{"compound": "C13H11Cl2N2Sb", "space_group": "P2_1/m, No. 11", "method": "r²SCAN+rVV10", "formation energy from the elements [eV atom⁻¹]": -0.12}
{"compound": "CdCsBr2F", "space_group": "P4/mmm, No. 123", "method": "r²SCAN+rVV10", "formation energy from the elements [eV atom⁻¹]": -1.87}
{"compound": "ordered Ba0.5Sr1.5CaMoO6", "space_group": "R3m, No. 160", "method": "r2SCAN meta-GGA", "formation energy from the elements [eV atom⁻¹]": -2.88}
{"compound": "NiGaIO6", "space_group": "P-31c", "method": "r2SCAN meta-GGA", "formation energy from the elements [eV atom⁻¹]": -0.96}
{"compound": "C4H14N2O10S2V", "space_group": "P-1, No. 2", "method": "r²SCAN+U+rVV10", "formation energy from the elements [eV atom⁻¹]": -0.91}
{"compound": "Al5CoMn4", "space_group": "P4/mmm, No. 123", "method": "r2SCAN meta-GGA", "formation energy from the elements [eV atom⁻¹]": -0.36}
{"compound": "UMnBa2Te5", "space_group": "Cmc2_1, No. 36", "method": "r²SCAN+rVV10", "formation energy from the elements [eV atom⁻¹]": -1.42}
{"compound": "MgPbCs2I6", "space_group": "Fm-3m, No. 225", "method": "r²SCAN+rVV10", "formation energy from the elements [eV atom⁻¹]": -1.29}